DFT results

| Compound | Symmetry | Case | Theory | Formation energy [eV] |
|---|---|---|---|---|
| HfTi2O6 | No. 136 | neutral O vacancy defect, O-rich growth conditions | DFT (r2SCAN) | 5.44 |